Computed values

YScTeO6 (P-31c), at 300 K / r2SCAN / κph: 9.6 W m-1 K-1 / isotopically pure lattice thermal conductivity: 9.6 W m-1 K-1 / lattice thermal conductivity κL for 100 nm grains: 5.8 W m-1 K-1 / thermal diffusivity of the lattice: 4.0 mm²/s / CV: 2.39 MJ/(m³ K) / Cv-weighted anharmonic phonon linewidth as % of frequency: 1.2
cubic ZrV2O7 (Pa-3), n-type carriers / r2SCAN with spin–orbit coupling / Seebeck coefficient α for a doping density of 1e+18/cm³ at 600 K: -672 μV/K / Seebeck coefficient α for a doping density of 1e+19/cm³ at 600 K: -474 μV/K / Seebeck coefficient α for a doping density of 1e+20/cm³ at 600 K: -280 μV/K / Seebeck coefficient α for a doping density of 1e+21/cm³ at 600 K: -110 μV/K
Sr2CuO2I2 (I4/mmm) / r2SCAN+rVV10 / ΔEf: -2.01 eV/atom
ullmannite-type PdSbSe / r2SCAN / phonon free energy Fph(50 K): 24 meV atom⁻¹ / phonon free energy Fph(100 K): 20 meV atom⁻¹ / phonon free energy Fph(200 K): -3 meV atom⁻¹ / phonon free energy Fph(298 K): -37 meV atom⁻¹ / phonon free energy Fph(600 K): -185 meV atom⁻¹ / phonon free energy Fph(1000 K): -442 meV atom⁻¹
MgCd2O3 (Cmc21) / r2SCAN / average vibrational frequency of the magnesium atoms: 355 cm-1 / average vibrational frequency of the cadmium atoms: 121 cm-1 / average vibrational frequency of the oxygen atoms: 411 cm-1
orthorhombic Ti3Sn / r2SCAN / average linear coefficient of thermal expansion (CTE) at 100 K: 6.1 ppm/K / average linear coefficient of thermal expansion (CTE) at 200 K: 9.2 ppm/K / average linear coefficient of thermal expansion (CTE) at room temperature: 10.0 ppm/K / average linear coefficient of thermal expansion (CTE) at 400 K: 10.3 ppm/K / average linear coefficient of thermal expansion (CTE) at 500 K: 10.5 ppm/K / average linear coefficient of thermal expansion (CTE) at 700 K: 10.7 ppm/K
LaInOSe2 (P4/nmm), n-type carriers / HSE06 with spin–orbit coupling / Seebeck coefficient α for a doping density of 1e+18/cm³ at room temperature: -513 μV/K / Seebeck coefficient α for a doping density of 1e+19/cm³ at room temperature: -315 μV/K / Seebeck coefficient α for a doping density of 1e+20/cm³ at room temperature: -125 μV/K / Seebeck coefficient α for a doping density of 1e+21/cm³ at room temperature: -58 μV/K
YCu4Al (Cmmm) / r2SCAN / temperature coefficient of resistivity at room temperature: 0.36 % per K / 77 K resistivity: 1.7 μΩ-cm / 300 K resistivity of a 8 nm line along the most conductive of the three axes: 18 μΩ-cm / electronic mean free path λ at room temperature weighted by contribution to the current: 9.5 nm / Drude relaxation time at room temperature: 13 fs / Wiedemann–Franz estimate of κe at room temperature: 69 W m-1 K-1